Crystal	Space group	Case	Method	Remark	Result
hexagonal NbWMo<sub>2</sub>Se<sub>8</sub>	P-6m2, No. 187	-	LDA	-	N(E) within ~0.4 eV of E<sub>F</sub> 0.221 states/eV per atom
tetragonal Hf<sub>2</sub>ZrNbO<sub>8</sub>	P-42m, No. 111	-	AM05	doubtful	N(E) within ~0.4 eV of E<sub>F</sub> 0.335 states/eV per atom
monoclinic Si<sub>6</sub>Ge<sub>3</sub>CSn<sub>2</sub>	Cm, No. 8	-	PBEsol	-	N(E) within ~0.4 eV of E<sub>F</sub> 0.129 states/eV per atom
tetragonal HfZr<sub>2</sub>NbO<sub>8</sub>	P-4m2, No. 115	uniaxial strain ε = +3% along [100]	RPBE	doubtful	N(E) within ~0.4 eV of E<sub>F</sub> 0.254 states/eV per atom
PbSi5C4Ge2	Pmm2	-	PBE	doubtful: the average over energy may be far from the value at the Fermi level itself, and can even change the other way	N(E) within ~0.4 eV of E<sub>F</sub> 0.151 states/eV per atom
monoclinic V<sub>3</sub>Co<sub>4</sub>NiSi<sub>4</sub>	Pm, No. 6	-2.4% isotropic strain within the (001) plane	PBE	-	N(E) within ~0.4 eV of E<sub>F</sub> 0.923 states/eV per atom; DOS spin polarization near E<sub>F</sub> 3.85 %; maximum spin magnetic moment on a single atom 0.665 μ_B; strain energy 13.69 meV atom⁻¹; mean biaxial stress (tension positive) -7.931 GPa
Ni4SiGe3	Pmn21	+3% uniaxial strain along [001], other dimensions held	SCAN	-	N(E) within ~0.4 eV of E<sub>F</sub> 0.327 states/eV per atom
trigonal W3ReS2Se6	P3m1, no. 156	-	optB88-vdW	-	N(E) within ~0.4 eV of E<sub>F</sub> 0.250 states/eV per atom
monoclinic ordered TaW<sub>0.5</sub>Mo<sub>0.5</sub>S<sub>4</sub>	Cm, No. 8	+2.4% isotropic strain within the (001) plane	r²SCAN	-	N(E) within ~0.4 eV of E<sub>F</sub> 0.369 states/eV per atom
tetragonal ordered W<sub>0.75</sub>Mo<sub>0.25</sub>Se<sub>3</sub>	P4/mmm, No. 123	-	LDA	doubtful	N(E) within ~0.4 eV of E<sub>F</sub> 0.705 states/eV per atom
TaNbO4	Pmmm	+1.2% uniaxial strain along [010]	vdW-DF-C09	-	N(E) within ~0.4 eV of E<sub>F</sub> 0.400 states/eV per atom
monoclinic Ti<sub>6</sub>CN<sub>5</sub>	P2/m, No. 10	+2.4% isotropic strain within the (001) plane	PBE	-	N(E) within ~0.4 eV of E<sub>F</sub> 0.391 states/eV per atom
Cr2WMoN4	P3m1	+2.4% biaxial strain in the (0001) plane, other dimensions held	PBE	-	N(E) within ~0.4 eV of E<sub>F</sub> 0.659 states/eV per atom; strain energy 23.68 meV atom⁻¹; mean biaxial stress (tension positive) 16.97 GPa
orthorhombic InAg<sub>3</sub>O<sub>2</sub>	Cmme, No. 67	-	PBEsol	-	N(E) within ~0.4 eV of E<sub>F</sub> 0.143 states/eV per atom
orthorhombic ZrP<sub>2</sub>	Pnma, No. 62	-	PBE	-	N(E) within ~0.4 eV of E<sub>F</sub> 0.181 states/eV per atom
orthorhombic Nb<sub>3</sub>WO<sub>8</sub>	Cmmm, No. 65	+1.5% isotropic strain within the (100) plane	r²SCAN	-	N(E) within ~0.4 eV of E<sub>F</sub> 0.416 states/eV per atom; mean biaxial stress (tension positive) 8.453 GPa
tetragonal AgAuSb	P4/nmm, No. 129	fixed MnAuSb cell	r²SCAN	-	N(E) within ~0.4 eV of E<sub>F</sub> 0.327 states/eV per atom
Sb2TaReO8	I-4	-	PBE	doubtful	N(E) within ~0.4 eV of E<sub>F</sub> 0.297 states/eV per atom
orthorhombic As	Cmce, No. 64	at p = 2 GPa	PBE+rVV10L	-	N(E) within ~0.4 eV of E<sub>F</sub> 0.149 states/eV per atom
Ge2SbInTe5	P3m1	-1.2% biaxial strain in the (0001) plane	r2SCAN+rVV10	-	N(E) within ~0.4 eV of E<sub>F</sub> 0.248 states/eV per atom; strain energy 2.112 meV atom⁻¹; mean biaxial stress (tension positive) -0.865 GPa
orthorhombic RuNiAl<sub>2</sub>	Cmmm, No. 65	-	TPSS	-	N(E) within ~0.4 eV of E<sub>F</sub> 0.268 states/eV per atom
B2 BePd	-	-	WC	doubtful	N(E) within ~0.4 eV of E<sub>F</sub> 0.338 states/eV per atom
Fe3C	Pnma	-2.4% biaxial strain in the (001) plane, other dimensions held	PBEsol	-	N(E) within ~0.4 eV of E<sub>F</sub> 1.101 states/eV per atom; DOS spin polarization near E<sub>F</sub> 3.72 %; maximum spin magnetic moment on a single atom 1.594 μ_B; mean biaxial stress (tension positive) -14.01 GPa
WMoTe4	Pm	+1.5% shear strain between [010] and [001]	LDA	-	N(E) within ~0.4 eV of E<sub>F</sub> 0.336 states/eV per atom